{"formula": "Al(CH3CH(CH2)CH3) adsorbed on Al/Rh-terminated RhAl(110)", "xc": "r2SCAN+rVV10//rev-vdW-DF2", "remark": "the same calculation in rev-vdW-DF2 missed its lab check", "formation energy (against Al(s), CH4(g) and H2(g)) [eV]": 1.05}
{"formula": "HfCl2* → HfCl* + Cl* on Hf/N-terminated HfN(100)", "xc": "harmonic transition-state theory on rev-vdW-DF2", "remark": "this method missed its lab check on barriers", "log10 of the forward rate constant in s⁻¹ (200 °C)": -0.8, "log10 of the forward rate constant in s⁻¹ (300 °C)": 1.6, "log10 of the forward rate constant in s⁻¹ (400 °C)": 3.2}
{"formula": "molybdenum", "sg": "Im-3m", "case": "freestanding (100) thin film (t = 2.37 nm), 15 atomic layers, 300 K, current along [001]", "xc": "PBEsol + non-self-consistent spin-orbit coupling on rescaled r2SCAN geometries", "remark": "not checked against measurements", "ballistic conductance per width (Fermi level shifted by -0.2 eV) [G₀/nm]": 22.9, "ballistic conductance per width (Fermi level shifted by -0.1 eV) [G₀/nm]": 22.0, "ballistic conductance per width (Fermi level shifted by +0.1 eV) [G₀/nm]": 25.4, "ballistic conductance per width (Fermi level shifted by +0.2 eV) [G₀/nm]": 27.6}
{"formula": "MoSi2", "sg": "I4/mmm", "case": "free-standing 0.56 nm diameter [100] nanowire, 6 atoms per repeat, as Mo2Si4", "xc": "RPBE on rescaled r2SCAN geometries", "remark": "partly reconstructed from the ideal cut", "density of states at the Fermi level (broadened, with the Fermi level inside its gap) [states/(eV atom)]": 0.297}